Simulation summary

O vacancy with 2 Al substituting for 2 neighboring Hf near the a-HfO2/a-In2O3 interface, 1.0 Å from interface 1 on the amorphous HfO2 side by HSE06 (remark: one site in one model; a lower structure may be missing; a hybrid's energy for a metal is a doubtful reference; not checked against measurements) → passivation reaction energy (negative if exothermic) exchanging atoms with fcc Al and hcp Hf (Fermi level at mid-gap of amorphous In2O3) 6.60 eV